DFT results

PBEsol on HSE06 geometries gives the Cl-La pair (Cl_O–La_Al) in alpha-aluminum oxide (charge 0, spin 1/2, about C1 symmetry, nucleus: Al with 6 O at 1.80 to 2.03 Å, 4.9 Å from the atom with the most spin) (remark: this charge is never the stable one) a quadrupole coupling eQVzz/h of ²⁷Al of -5.38 MHz and a net spin on the atom (in its Voronoi cell) of 0.009 electrons. DD-PBE0 on HSE06 geometries gives the C-Hf pair (C_N–Hf_Al) in aluminum nitride (charge -1, spin 1/2, about Cs symmetry, nucleus: Al with 4 N at 1.85 to 1.90 Å, 3.2 Å from the atom with the most spin, mean of 2 alike) a quadrupole coupling eQVzz/h of ²⁷Al of 2.29 MHz and a net spin on the atom (in its Voronoi cell) of 0.008 electrons.